formula & case & theory & remark & result \\
\hline
Cl-Si(110) surface & reaction AsH3(g) + Cl* → AsH2* + HCl(g) (exchange with a surface group; the two bonds swap partners) at a surface Si atom, simulation box cross-sectional area: 1.25 nm2 & transition-state theory on HSE06-D3(BJ)//r2SCAN+rVV10 & not checked against measurements; includes the strain of a crowded layer & log10 of the reaction rate per free site (s⁻¹) from the gas phase at 1 Torr and 400 °C -20.8; log10 of the reaction rate per free site (s⁻¹) from the gas phase at 1 Torr and 600 °C -15.6; log10 of the reaction rate per free site (s⁻¹) from the gas phase at 1 Torr and 800 °C -12.3; log10 of the reaction rate per free site (s⁻¹) from the gas phase at 1 Torr and 1000 °C -10.0; log10 of the rate constant (s⁻¹) for reaction from the adsorbed state at 400 °C -13.1 \\
amorphous SiO₂ surface with OSiMe3 and OH coverages of 2.1 and 2.1 nm⁻², respectively & etch step (*O)3Si(OSi(CH3)3) + HF(g) → (*O)3SiF + Si(CH3)3(OH)(g) (HF replacing OSi(CH3)3), at the silicon atom originally bound to oxygen at 1.59, 1.61, 1.65 and 1.65 Å, with the 1.59 Å bond being cleaved, 1.45 nm² slab model & transition-state theory on HSE06-D3(BJ)//r2SCAN+rVV10 with a CCSD(T) cluster correction & r2SCAN+rVV10 missed its lab check on barriers; one patch of a glass that a learned potential made; one site of one small amorphous model & log10 of the reaction rate per free site in s⁻¹ from the gas phase at 1 Torr and 25 °C -12.5; log10 of the reaction rate per free site in s⁻¹ from the gas phase at 1 Torr and 250 °C -6.0; log10 of the reaction rate per free site in s⁻¹ from the gas phase at 1 Torr and 600 °C -2.5; log10 of the rate constant in s⁻¹ for reaction from the adsorbed state at 25 °C -8.0; log10 of the rate constant in s⁻¹ for reaction from the adsorbed state at 250 °C 0.9; log10 of the rate constant in s⁻¹ for reaction from the adsorbed state at 600 °C 5.7 \\